Simulation summary

vdW-DF2 gives MoSeTe (R3m) (+6.75% shear deformation between [1-100] and [11-20]) an E_strain of 15.04 meV per atom and a shear stress τ of 2.639 GPa.

DFT (PBEsol) gives Pb4SeSTe2 (P4/mmm) an enthalpy of formation of -0.4 eV per atom.

SevenNet-l3i5 (machine-learned potential) gives PbSrHf2O6 (Amm2) a volume of 14 Å³/atom.

DFT-LDA gives ZrMoO5 (Pm) a volume of 13 Å³/atom.

DFT (PBE) gives TiTaNbCo9 (Amm2) (remark: doubtful) a near-EF spin polarization of -46.79 %.

r2SCAN meta-GGA predicts that MoAg (Cmmm) has a volume of 16 Å³/atom.

DFT (PBEsol) gives InGaO3 (Cm) (+0.75% uniaxial strain along [010]) an average electron effective mass of 0.19 mₑ.

DFT (PBE) gives Mn2FeNi3 (Pmmm) (-1% uniaxial strain along [100]) a magnetic moment of 1.1 μ_B/atom.

GFN1-xTB (tight binding) predicts that Ge5Si (Imm2) (+0.5% biaxial strain in the (001) plane) has a lowest Γ-point phonon frequency excluding acoustic modes (imaginary reported as negative) of 65.55 cm-1.

DFT (PBE) gives MgZnF4 (I4_1/a) a reciprocal of the direction-averaged inverse hole effective mass of 4.088 mₑ.

DFT-LDA predicts that BiSbSe2Te (R3m) has a volume of 28 Å³/atom.

MACE-MPA-0 (machine-learned potential) gives Ti2CoNi3Si6 (Amm2) (remark: doubtful: it relaxed to a cell whose proportions differ from the given one's by over 8%) a modulus of rigidity (Hill average) of 50.52 GPa, a Hill-averaged Young's modulus of 136.7 GPa, a Hill-averaged Poisson ratio of 0.353, a longitudinal wave speed cL in a polycrystal of 6.624 km s⁻¹, a transverse elastic wave velocity in the polycrystal of 3.159 km s⁻¹ and a θD^el of 442.7 K.